First-principles data

oxygen vacancy in amorphous mixed Sn–Zn oxide, metal ratio Sn:Zn = 1:2 by DD-PBE0 (remark: a learned potential made the glass; not checked against measurements) -> site-to-site spread (SD) of the lowest single-jump vacancy barrier, q = +2 0.35 eV
V_O–H complex, with one H inside the vacancy, in a-InGaSnZnO (In:Ga:Sn:Zn = 2:1:1:2) by r2SCAN meta-GGA (remark: a learned potential made the glass; not checked against measurements) -> σ of the lowest single-hop Em over sites (H transfer from metal to metal, charge +1) 0.62 eV
oxygen vacancy in amorphous mixed In–Al oxide, metal ratio In:Al = 2:1 by HSE06 hybrid DFT (remark: a learned potential made the glass; not checked against measurements) -> site-to-site spread (SD) of the lowest single-jump vacancy barrier, q = +2 0.30 eV
chlorine incorporated in place of oxygen in an amorphous In-Zn-O network (In-to-Zn ratio of 1 to 1) by r2SCAN meta-GGA (remark: a learned potential made the glass; not checked against measurements; a lower hop is often missed; one hop doesn't show how mobile it is) -> SD of the lowest hop barrier over sites, Cl hopping at charge +1 0.46 eV
V_O in amorphous In-Sn-Zn-O (In:Sn:Zn = 1:1:1 at. ratio) by HISS (remark: a learned potential made the glass; not checked against measurements) -> site-to-site spread (SD) of the lowest single-jump vacancy barrier, q = +2 0.36 eV
substitutional chlorine impurity (Cl_O) in amorphous In-Ga-Zn-O of composition In:Ga:Zn = 1:2:1 by HISS (remark: a learned potential made the glass; not checked against measurements; a lower hop is often missed; one hop doesn't show how mobile it is) -> SD of the lowest hop barrier over sites, Cl hopping at charge +1 0.37 eV